Calculated properties

(211)-oriented Nb3Te surface (Pm-3n, No. 223)
functional: r2SCAN
surface energy γ: 1.76 J/m^2

V2Si2O7 (Fd-3m)
functional: Meep, on r²SCAN+rVV10 with the gap of HSE06
wire-grid PER at 193 nm: 16.7 dB
transmission of the wire grid at 193 nm: 40 %

Re7Ni9 (I4/mmm), (101) surface
functional: r2SCAN
surface energy γ: 2.84 J/m^2

(001)-oriented Cu2PbO2 surface (C2/c, No. 15)
functional: r²SCAN+rVV10
surface energy γ: 0.89 J/m^2

BaBi2O7B2 (P6_3/m, No. 176)
functional: r²SCAN+rVV10
average volume per atom: 13.9 Å³/atom

AuBiO2 (P2_1/m, No. 11)
functional: HSE06
average volume per atom: 17.9 Å³/atom

InScS3 (Cmc2_1, No. 36)
functional: strained cells' stresses (r²SCAN+rVV10)
longitudinal modulus CL as entered in AMSET: 67 GPa

(0001)-oriented CrTaB4 surface (P6/mmm, No. 191)
functional: r2SCAN
WF: 3.97 eV

Ga3CoMg2 (Cmcm, No. 63)
functional: Meep, on r²SCAN
wire-grid PER at 248 nm: 25.1 dB
transmission of the wire grid at 248 nm: 58 %

(20-21)-oriented AlMnSm3S7 surface (P6_3, No. 173)
functional: r2SCAN
surface energy γ: 0.74 J/m^2

AlCa3Sb3 (Pnma, No. 62)
functional: HSE06
calculated smallest valence-to-conduction band separation at the same k-point: 0.75 eV
expt.: band gap = 0.65 eV

UAgF6 (P4_2/m, No. 84)
functional: r²SCAN+U
bulk modulus K: 42 GPa

strontium lutetium oxide (Cmcm, No. 63)
functional: DD-r²SCANH with spin-orbit coupling
offset of the lowest direct gap above the band gap computed with DD-r²SCANH: 0.12 eV

Bi4O7 (P-1, No. 2)
functional: an independent-particle absorption spectrum (r²SCAN, shifted to HSE06's gap)
calculated absorption onset offset E_onset − Eg: 0.21 eV
birefringence at a wavelength of 589 nm: 0.132
n at 589 nm: 2.50

PbS3 (P2_1/m, No. 11)
functional: r²SCAN+rVV10
total magnetic moment per atom: 0.00 μB/atom

Pt2MgGe (Cmcm, No. 63)
functional: r²SCAN+rVV10, from the Fermi surface
average unscreened plasma frequency: 5.02 eV

Sc3ZrN3 (I-43m), (100) surface
functional: r2SCAN
WF: 2.97 eV

SnCaBa (Pnma, No. 62)
functional: Meep, on r²SCAN with the gap of HSE06
metalens zone efficiency at 633 nm: 11 %

BiScSe3 (P21/m)
functional: Boltzmann equation in r²SCAN+rVV10
relative coherence contribution to the lattice thermal conductivity at 300 K (dispersion-corrected r2SCAN): 6.90 %
ratio of maximum to minimum directional lattice thermal conductivity at 300 K from the Boltzmann transport equation with the r2SCAN functional: 2.64
lowest directional κL at 300 K (r2SCAN, phonon BTE): 1.09 W/(m K)
mean phonon Γ/ω (r2SCAN+vdW, 300 K): 2.6 %
κl,avg (300 K, phonon BTE, r2SCAN): 1.97 W/(m K)

Au3In2 (P-3m1), (01-12) surface
functional: r²SCAN+rVV10
WF: 4.65 eV

ZrCaTlF7 (Cmcm, No. 63)
functional: r2SCAN
D_calc: 4.76 g/cm3
decomposition energy ΔEd (compound minus competing phases): 2 meV per atom
cohesive energy: 5.32 eV atom⁻¹

AgBaGe (Imm2, No. 44)
functional: linear response in r²SCAN
electron-phonon mass enhancement parameter λ: 0.188

TiSc2GeN2 (P6_3/mmc, No. 194), double counting: following, bands: r2scan, kelvin: 600, wavelength: 5000
functional: r²SCAN+DMFT at 600 K with no U on the anions, paramagnetic, from the conductivity under 0.5 eV
DMFT plasma energy from the partial conductivity sum rule with a cutoff of 0.5 eV: 4.65 eV

AgAlSeS (Cc), temperature: 300, mass of: Ag, mass: 65.0
functional: Boltzmann equation in r²SCAN+rVV10, with Ag's mass set to 65
relative coherence contribution to the lattice thermal conductivity at 300 K (BTE, r2SCAN, one element's mass changed): 16.37 %
four-phonon contribution to the total scattering rate of heat-carrying phonons at 300 K with one element's mass modified (BTE, r2SCAN): 30.2 %
phonon MFP at 50% κL accumulation at 300 K from the r2SCAN BTE with the atomic mass of one element modified: 4.7 nm
κL along a at 300 K (BTE, r2SCAN, one element's mass modified): 0.93 W/(m K)
b-axis lattice thermal conductivity at 300 K (BTE, r2SCAN) with the atomic mass of one element changed: 0.84 W/(m K)
κL along c at 300 K (r2SCAN BTE, mass of one atomic species changed): 1.02 W/(m K)